DFT results

formula, space group, functional, computed direct band gap [eV]
tetragonal Cs3BrI2, #139, B3LYP, 5.342